Simulation summary

BEEF-vdW predicts that stannite Ag2ZnSnS4 (+0.5% biaxial strain parallel to (001)) has a calculated E_g of 0.33 eV.

vdW-DF3-opt1 gives tetragonal TaTiPd2 (P4mm) a calculated E_g of 0.00 eV.